MACE-MPA-0 (machine-learned potential) predicts that orthorhombic SnPtZn₂ in Cmc2₁, #36 has a minimum optical phonon frequency ω_min at the Γ point (imaginary modes negative) of 31.70 cm^-1.